Computed values

With r2SCAN+rVV10, we obtain for one H2 molecule in amorphous InGaZnO4 (remark: not checked against measurements; a learned potential made the glass; for the intact gas, which may also react with the glass; in some cells the energy may include a settling of the glass, or a lower path may be missing, or the gas reacts beyond the saddle) a median diffusion barrier over 5 cells (highest point on the lowest-barrier path through the glass, relative to the lowest-energy site) of 1.58 eV and a ZPE-corrected E_a for diffusion (energy maximum on the lowest-barrier route through the amorphous solid, relative to the deepest site, median of 5 cells) of 1.63 eV.
Calculations on Pt_i in α-quartz SiO2 (space group P3221) (μ_tot(q = 0) = 0 μB, μ_tot(q = -1) = 1 μB) with DD-r2SCAN (remark: one charge is never the lowest (negative U); one vibration describes it poorly; such values missed their lab check) yield a Huang–Rhys factor in charge state 0, starting from the geometry of charge state -1 of 130, an effective phonon energy at charge 0, 0/-1 configuration coordinate of 14 meV, a Huang–Rhys factor in charge state -1, starting from the geometry of charge state 0 of 170, an effective phonon energy at charge -1, 0/-1 configuration coordinate of 12 meV and a PL band width W(0 K) for hole capture by the -1 state of 0.54 eV.
Calculations on a C atom (bonded to 3 H and Si; C-Si 1.89 Å) of intact adsorbed SiMe3(NEt2) on Ru(0001)-(2×2) with 0.25 ML of O in hcp sites (at a coverage of 0.99/nm²) with r2SCAN on r2SCAN+rVV10 geometries yield a net Bader charge of the carbon atom in the ground state of -0.74 e, a Bader charge on core-ionised C, counting the hole's positive charge of -1.46 e and an extra electrons in the adsorbate's Bader volumes with the core hole relative to the ground state (overestimate of charge transfer) of 0.37.